DFT (PBEsol) run on monoclinic P21/c Hf0.5Zr0.5O2 with 6.25% cation-site Y doping and 1.56% of O sites vacant for charge compensation, clamped to the polar phase's (111) plane at +1% biaxial strain, in its own lowest orientation, one quasi-random Hf15Zr15Y2O63 cell (remark: not checked against measurements; the monoclinic phase is strongly distorted) finished: energy relative to the polar Pca21 film = 47.8 meV per formula unit
r2SCAN meta-GGA run on Mg-substituted Pbca Hf0.5Zr0.5O2 (antipolar orthorhombic), Mg/(all cations) = 3.12%, compensating O vacancy site fraction = 1.56%, clamped to the polar phase's (001) plane at 0% biaxial strain, in its own lowest orientation, one quasi-random Zr16Hf15MgO63 cell (remark: not checked against measurements) finished: energy relative to the polar Pca21 film = -8.4 meV per formula unit